When the LiCr₄N₅ (211̄) surface (P1̄) is calculated with RPBE, the energy of hydrogen adsorption with the revised Perdew–Burke–Ernzerhof (RPBE) functional is -0.49 eV, the energy of chlorine adsorption with the revised Perdew–Burke–Ernzerhof (RPBE) functional is -0.60 eV and the RPBE adsorption energy difference E_ads(H) − E_ads(Cl) is 0.11 eV.

When the Zr₂CS₂ (0001) surface (P3̄m1) (slab: large) is calculated with RPBE, the energy of hydrogen adsorption with the revised Perdew–Burke–Ernzerhof (RPBE) functional is 0.17 eV, the *OH adsorption energy ΔE from RPBE is 1.53 eV and the RPBE adsorption energy difference ΔE_H − ΔE_OH is -1.37 eV.

When the CaLaPb₆ (111) surface (Fm3̄m) (slab: large) is calculated with RPBE, the energy of hydrogen adsorption with the revised Perdew–Burke–Ernzerhof (RPBE) functional is 0.47 eV, the *CO adsorption energy ΔE from RPBE is -0.51 eV and the RPBE adsorption energy difference ΔE_H − ΔE_CO is 0.99 eV.

When the (0001) surface of PdPt2Ag12Au21 (P-3m1) is calculated with RPBE, the energy of hydrogen adsorption with the revised Perdew–Burke–Ernzerhof (RPBE) functional is 0.15 eV.

We ran RPBE on the (0001) surface of Pt2Nb4N3 (R-3m) (slab: large) and found that its energy of hydrogen adsorption with the revised Perdew–Burke–Ernzerhof (RPBE) functional is -0.14 eV, its *OH adsorption energy ΔE from RPBE is 0.47 eV and its RPBE adsorption energy difference ΔE_H − ΔE_OH is -0.61 eV.

We ran RPBE on the ScGe₂VSe₆ (001) surface (F222) (remark: relaxed again to an a axis 11% longer than its try's) and found that its energy of hydrogen adsorption with the revised Perdew–Burke–Ernzerhof (RPBE) functional is 0.10 eV, its *OH adsorption energy ΔE from RPBE is 0.02 eV and its RPBE adsorption energy difference ΔE_H − ΔE_OH is 0.08 eV.

We ran RPBE on the ordered FeSb₀.₅As₁.₅ (100) surface (P2₁) and found that its energy of hydrogen adsorption with the revised Perdew–Burke–Ernzerhof (RPBE) functional is -0.04 eV.

When the (001) surface of Rh7PdZn6Te (Pmm2) is calculated with RPBE, the energy of hydrogen adsorption with the revised Perdew–Burke–Ernzerhof (RPBE) functional is -0.48 eV.